DFT results

Ag4Cu3 (100) (I4mm), slab thickness = 5.6 Å
functional: HSE
remark: doubtful: the cells may differ in a second way, such as a distortion that only some of them made, so their differences needn't come from the stated change
density of states within about 0.2 eV of the Fermi level: 0.252 states/eV per atom

Mn2Pd3Au6 (001) (C2/m), slab thickness = 9.8 Å
functional: GGA-PBEsol
density of states within about 0.2 eV of the Fermi level: 0.401 states/eV per atom
spin polarisation near the Fermi level: -13.94 %
largest spin moment on one atom: 3.944 μB